Simulation summary

At the r2SCAN+rVV10 level, a free-standing (101) slab of tetragonal (P42/nmc) HfO2 with 6 cation layers (indexed on a 3.6 × 3.6 × 5.2 Å cell, bare, doped with 2 Dy for Hf and 1 O vacancy per 45 Å² cell, dopants in the second cation layer) (remark: this method missed its lab check; the doped film is only metastable; the doped film is only metastable with the dopants in the middle) shows a segregation energy from the film's middle (negative if favorable) of -0.493 eV per Dy.